First-principles data

Bi adatom on free-standing graphene with a tetravacancy (one C and its three nearest neighbours removed) / RPBE on r2SCAN+rVV10 geometries (remark: the same calculation in r2SCAN+rVV10 missed its lab check) / adsorption energy at the most stable site, relative to the isolated atom (positive = bound): 0.70 eV / penetration transition-state energy vs. free atom: 2.25 eV / energy at the most stable site relative to an adatom on the pristine sheet: -0.81 eV / E_TS for penetration vs. adatom on the pristine sheet: 2.13 eV
vacant O site near the interface of amorphous Al2O3 on bixbyite-phase In2O3(001), 1.9 Å into the amorphous Al2O3 from interface 1, total charge +1, reaction: H in the O vacancy → the vacancy + H on a nearby anion / HSE06 + transition-state theory with a kT/h prefactor (remark: one path at one site in one model; not checked against measurements) / decadic logarithm of the forward rate constant in 1/s, corrected for zero-point energy, at 125 °C: -14.3 / decadic logarithm of the forward rate constant in 1/s, corrected for zero-point energy, at 400 °C: -3.0 / common logarithm of the zero-point-corrected back-reaction rate in s⁻¹ at 125 °C: 10.6 / common logarithm of the zero-point-corrected back-reaction rate in s⁻¹ at 400 °C: 11.8
isolated neutral Cu–In atom pair, lowest electronic state found, relative to the separate atoms / scalar-relativistic PBE0 (remark: not checked against measurements) / interaction energy at a separation of 0.7 Å: 649.4 eV / interaction energy at a separation of 0.8 Å: 397.4 eV / interaction energy at a separation of 0.9 Å: 250.8 eV / interaction energy at a separation of 1 Å: 159.7 eV / interaction energy at a separation of 1.1 Å: 100.9 eV / interaction energy at a separation of 1.2 Å: 63.50 eV
precursor complex in the gas-phase ligand metathesis of SiH(CH3)3 with AlCl3 giving SiHCl(CH3)2 and Al(CH3)Cl2, singlet / ωB97X-D3(BJ) / aluminum–carbon distance for the bond that the reaction forms: 3.56 Å / Mayer bond order of the Al–C bond formed in the reaction: 0.00
the aqueous cleavage of the Ge-Ge bond of Ge(OH)3-GeH3 (a cluster model of germanium) by water, 3 further explicit waters, in pure water, associative path / LC-ωPBE-D3(BJ)/SMD//B3LYP-D4 (remark: this method missed its lab check; the change with temperature is unreliable; ωB97M-V's barriers for Ge and SiGe are far above those from measured etch rates) / lg(k/s⁻¹) per bond from Eyring theory in pure H2O at 80 °C: -13.7 / lg(k/s⁻¹) per bond from Eyring theory in pure H2O at 160 °C: -10.5
(OH + H)/Ge(100)-(2×1) with one pair on every dimer and all pairs oriented alike along the row, band of the torsion of OH bonded to Ge (one mode per cell) at the reacting site after the step O-H* + HfCl4 → O-HfCl3* + HCl, 1.3 nm² cell / DFT-PBEsol (remark: the product may have lower forms) / harmonic normal-mode frequency: 520 cm^-1
cubic BAs, v_B, net spin 3 μB at charge 0 and 2 μB at charge -1 / DD-r2SCAN (remark: the spin is unsure; such values missed their lab check) / spectral width of the emission at T = 0 K (e⁻ capture, initial q = 0): 0.12 eV / emission linewidth at 0 K for hole capture by the -1 charge state: 0.14 eV
gaseous OsH, name: osmium monohydride / binary-encounter-Bethe (BEB) theory on Hartree-Fock orbitals with an ωB97M-V threshold (remark: not checked against measurements; Hartree-Fock's electronic state may differ from DFT's) / rate coefficient for ionization by electron impact (Maxwell–Boltzmann distribution, k_BT_e = 2 eV): 4.3e-16 m³/s / rate coefficient for ionization by electron impact (Maxwell–Boltzmann distribution, k_BT_e = 3 eV): 2.7e-15 m³/s / rate coefficient for ionization by electron impact (Maxwell–Boltzmann distribution, k_BT_e = 5 eV): 1.4e-14 m³/s / rate coefficient for ionization by electron impact (Maxwell–Boltzmann distribution, k_BT_e = 10 eV): 5.8e-14 m³/s